First-principles data

PBEsol predicts that Be1 Cd1 I1 N1 (P3m1) (P = 5 GPa) has a lattice constant a of 3.685 Å, a lattice constant c of 6.339 Å, a density of 5.844 g/cm³, a mean distance to the nearest neighbour of 1.937 Å and a mean distance from the I site to its 3 nearest neighbours of 2.529 Å.

Experimentally, Al1 N1 (hexagonal, P63mc) has a = 3.111, c = 4.974 Å (ceramic, after sintering at 4.95 GPa and 1700 C, X-ray diffraction). Experimentally, unstrained Al1 N1 (P63mc) has a density of 3.28 g/cm³ (substrate ceramic). PBEsol predicts that Al1 N1 (uniaxial strain ε = +2% along [11-20]) has a lattice constant a of 3.115 Å, a lattice constant c of 4.962 Å, a density of 3.224 g/cm³, a mean distance to the nearest neighbour of 1.894 Å, a shortest distance from N to its first shell of neighbours of 1.894 Å and a longest distance from N to its first shell of neighbours of 1.906 Å.

rev-vdW-DF2 predicts that ordered Sn₀.₇₅Ge₀.₂₅O (C2/m) has a lattice constant a of 5.394 Å, a lattice constant b of 5.382 Å, a lattice constant c of 18.95 Å, a density of 5.951 g/cm³, a mean distance to the nearest neighbour of 2.136 Å and a β of the conventional cell of 90.36 °.

PBEsol predicts that Ge1 Hf1 O8 Si2 (Imm2) (P = 5 GPa) has a lattice constant a of 6.118 Å, a lattice constant b of 6.342 Å, a lattice constant c of 5.786 Å, a density of 6.439 g/cm³, a mean distance to the nearest neighbour of 1.804 Å and a shortest distance from Hf to its first shell of neighbours of 2.006 Å.